Computed values

Q: What does r2SCAN+U+rVV10 give for CuMn₂O₆ in P3̄1m?
A: The position of the reflectivity dip is 740 nm and the dip reflectance is 22 %.